DFT results

RPBE//r2SCAN+rVV10 gives the reaction Al(OiPr)* + 2 F* → AlF2(OiPr)(g) at the added Al atom (originally bonded to 5 F) on α-AlF3(01-12) with an added AlF3 monomer (1.92 nm² cell) (remark: not checked against measurements) a desorption energy of the etch product of 1.87 eV.
ωB97M-V//r2SCAN+rVV10 gives the reaction Y(NMe2)* + 2 F* → Y vacancy + YF2(NMe2)(g) at a top Y atom (originally bonded to 3 O and 3 F) on fluorinated bixbyite Y2O3(111), with 3.1 F per nm² (1.94 nm² cell) (remark: not checked against measurements) a desorption energy of the etch product of 8.44 eV.
HSE06-D3(BJ)//r2SCAN+rVV10 gives the reaction Mg(CNCH3)* + 2 Cl* → Mg vacancy + MgCl2(CNCH3)(g) at a top Mg atom (originally bonded to 5 Cl) on MgCl2(10-14) (1.56 nm² cell) (remark: not checked against measurements) a desorption energy of the etch product of 3.27 eV.
HSE06-D3(BJ)//r2SCAN+rVV10 predicts that the reaction MnI2* → Mn vacancy + MnI2(g) at a top Mn atom (originally bonded to 5 Cl) on (10-14) MnCl2 (1.58 nm² cell) (remark: not checked against measurements) has a desorption energy of the etch product of 3.14 eV.
rev-vdW-DF2//r2SCAN+rVV10 predicts that the reaction Ni(C2H5)* + F* → Ni vacancy + NiF(C2H5)(g) at a top Ni atom (originally bonded to 5 F) on (110) NiF2 (1.20 nm² cell) (remark: not checked against measurements; another spin state is close in energy) has a desorption energy of the etch product of 3.28 eV.
ωB97M-V//r2SCAN+rVV10 gives the reaction Hf(tfac)3* + Cl* → Hf vacancy + HfCl(tfac)3(g) (tfac = trifluoroacetylacetonate) at a top Hf atom (originally bonded to 4 O and 3 Cl) on chlorine-terminated m-HfO2(-111) with a Cl surface density of 9.2 nm⁻² (1.31 nm² cell) (remark: not checked against measurements; crowded by its periodic images; includes the strain of a crowded layer; may include a rearrangement of the surface) a desorption energy of the etch product of 2.43 eV.
rev-vdW-DF2//r2SCAN+rVV10 gives the reaction SnH4* → Sn vacancy + SnH4(g) at a top Sn atom (originally bonded to 5 O and 1 F) on fluorinated rutile SnO2(110), with 9.3 F per nm² (1.29 nm² cell) (remark: not checked against measurements; a state may be metastable; sensitive to the slab's thickness; the last uptake includes an O atom's return to its site) a desorption energy of the etch product of 0.90 eV.
HSE06-D3(BJ)//r2SCAN+rVV10 predicts that the reaction Al(dmae)3* → Al vacancy + Al(dmae)3(g) (dmae = 2-dimethylaminoethoxide) at a top Al atom (originally bonded to 3 F and 3 O) on fluorinated α-Al2O3(0001), with 10.2 F per nm² (in a rebuilt form of the surface, 1.37 nm² cell) (remark: not checked against measurements; the surface has many rebuilt forms, and lower ones may exist) has a desorption energy of the etch product of 7.44 eV.